bare (110)-oriented molybdenum surface, surface Mo atom (bonded to H and 10 Mo, and to C of the adsorbate; level with the adsorbate-free surface's top heavy atom; one of 2 alike) beside reacted EtI (split into C2H5 (on Mo) and I (on Mo)), adsorbate coverage of 0.89 per nm² by r2SCAN+rVV10 (remark: other products may be lower) → bonded Mo–H distance 2.15 Å, lower end of the Mo–Mo bond-length range 2.65 Å, max. Mo-Mo bond distance 3.16 Å, Mo–C bond length to the adsorbate 2.33 Å